- SrPt₄Ge₄ (space group P4₂/nmc, tetragonal): r²SCAN volume 18.9 Å^3/atom
- MnCrSbO6 (space group P42nm): r2SCAN+U maximum on-site magnetic moment 2.58 Bohr magnetons, magnetization 0.00 T, energy of the lowest non-ferromagnetic order relative to the ferromagnetic state -7 meV per magnetic atom
- β-LiFeO₂: r²SCAN maximum on-site magnetic moment 3.86 Bohr magnetons, magnetization 0.00 T, energy of the lowest non-ferromagnetic order relative to the ferromagnetic state -122 meV per magnetic atom; vs experiment: LiFeO2 (tetragonal, I41/amd): ordered moment = 4.5 μB (for Fe, 77 K)
- KMnVO4 (space group P321): r2SCAN+U maximum on-site magnetic moment 3.97 Bohr magnetons, magnetization 0.00 T, energy of the lowest non-ferromagnetic order relative to the ferromagnetic state -6 meV per magnetic atom